DFT results

With PBEsol + transition-state theory with r²SCAN vibrations, we obtain for orthorhombic AlCu3 (Pmmn) (0.2 at.% excess Al, with the a axis shorter than b) (remark: the same calculation in r2SCAN missed its lab check on diffusion in compounds; leaves out a mechanism that could be faster; a lower path may exist) an Ea(Cu, ∥ c, 300 °C) for net transport, non-tracer of 1.90 eV, a log10 of the mass-transport (non-tracer) diffusion coefficient of Cu along the c axis in cm²/s at 100 °C of -27.5, a log10 of the mass-transport (non-tracer) diffusion coefficient of Cu along the c axis in cm²/s at 300 °C of -18.6 and a log10 of the mass-transport (non-tracer) diffusion coefficient of Cu along the c axis in cm²/s at 400 °C of -16.1.